DFT results

Crystal; Space group; System; Method; Surface energy γ [J/m²]
NiS; F-43m; (111) surface, no spin; GGA-PBE; 0.27
V2Au4Al2C; P-3m1; (0001) surface; r2SCAN meta-GGA; 0.77
(10-11)-oriented HLaSe surface; P63/mmc; -; r2SCAN+rVV10; 1.05
cassiterite (O2Sn); -; (310) slab; r2SCAN meta-GGA; 1.64
LiLu2Ru; Fm-3m; (100) surface, another cut; r2SCAN meta-GGA; 1.45
PbTi(BO3)2; R-3; (0001) surface; r2SCAN+rVV10; 0.57
(0001)-oriented BaGeHTl surface; P3m1; -; r2SCAN+rVV10; 0.64
(100)-oriented Ni3S4V surface; P-43m; no spin; GGA-PBE; 0.60
(101)-oriented BiClS surface; P21/m; -; r2SCAN+rVV10; 0.33
(331)-oriented GaLiPt2 surface; Fm-3m; -; GGA-PBE; 1.12
(0001)-oriented CuSbTe2 surface; P63mc; -; r2SCAN+rVV10; 0.28
(0001)-oriented CuSb2Se4 surface; P-3m1; -; GGA-PBE; 0.01
ThCoSi; I41md; (101) surface; r2SCAN+rVV10; 1.87
matlockite-type BaClF; P4/nmm; (001) surface; vdW-DF-cx; 0.33
(210)-oriented GeIrPt surface; Pnma; -; r2SCAN meta-GGA; 1.86
(010)-oriented FHMg surface; Pmn21; -; r2SCAN+rVV10; 0.71
(01-12)-oriented Au2Ga2InSn surface; R3m; -; r2SCAN+rVV10; 0.77
(103)-oriented CuHg3Te4 surface; I-42m; -; GGA-PBE; 0.18
(001)-oriented AgAsBa surface; P4/nmm; -; r2SCAN+rVV10; 0.42
(100)-oriented VW surface; P4/nmm; -; GGA-PBE; 3.37
(110)-oriented PtV3 surface; Pm-3m; -; GGA-PBE; 2.33
(001)-oriented AsLa2OsSi surface; P4/nmm; -; r2SCAN meta-GGA; 0.49
NaCaPd2P2; Pmc21; (111) surface; r2SCAN meta-GGA; 0.94
(100)-oriented Cu2LiP2 surface; I4/mmm; -; r2SCAN+rVV10; 0.98